{"formula": "CsTaO3", "sg": "R3m", "xc": "r2SCAN, of the electrons alone, at long wavelengths", "refractive index": 2.110, "birefringence": 0.133}
{"formula": "Sr(N3)2", "sg": "Ccce", "xc": "r2SCAN, of the electrons alone, at long wavelengths", "refractive index": 1.651, "birefringence": 0.440}
{"formula": "LiAsO2", "sg": "P21", "xc": "r2SCAN, of the electrons alone, at long wavelengths", "refractive index": 1.796, "birefringence": 0.187}
{"formula": "CsNbMoO6", "sg": "P41", "xc": "r2SCAN, of the electrons alone, at long wavelengths", "refractive index": 2.148, "birefringence": 0.125}
{"formula": "CsBaLuF6", "sg": "R3", "xc": "r2SCAN, of the electrons alone, at long wavelengths", "refractive index": 1.425, "birefringence": 0.001}
{"formula": "olivine Lu2ZnS4", "xc": "r2SCAN, of the electrons alone, at long wavelengths", "refractive index": 2.372, "birefringence": 0.016}
{"formula": "KSrF3", "sg": "R3c", "xc": "r2SCAN, of the electrons alone, at long wavelengths", "refractive index": 1.396, "birefringence": 0.006}
{"formula": "Rb2Ti3O7", "sg": "R-3m", "xc": "PBEsol, of the electrons alone, at long wavelengths", "refractive index": 2.058, "birefringence": 0.120}